According to r2SCAN+rVV10, the sodium actinium tin bromide NaAcSn<sub>2</sub>Br<sub>8</sub> in #10 has an E above hull of 86 meV/atom, a cohesive energy of 3.41 eV per atom, a ρ<sub>calc</sub> of 4.43 g/cc and a formation energy per atom including spin-orbit coupling of -1.420 eV per atom.
According to r2SCAN + SOC, intermetallic NiPd<sub>12</sub>Cu<sub>3</sub> in #123 has a magnetocrystalline anisotropy constant of 0.037 MJ/m³, an anisotropy energy E<sub>ani</sub> of 0.052 meV per magnetic atom and a spin contribution to the magnetization of 0.12 T.
At the r2SCAN+rVV10 level, La<sub>7</sub>SbS<sub>5</sub> in #63 shows a cell volume per atom of 27.5 Å³ per atom.
At the r2SCAN meta-GGA level, Sc6AuIn5 in Cmmm shows a second-order elastic constant C<sub>11</sub> of 129 GPa, a second-order elastic constant C<sub>12</sub> of 30.1 GPa, a second-order elastic constant C<sub>13</sub> of 68.1 GPa, a second-order elastic constant C<sub>22</sub> of 129 GPa, a second-order elastic constant C<sub>23</sub> of 66.2 GPa and a second-order elastic constant C<sub>33</sub> of 109 GPa.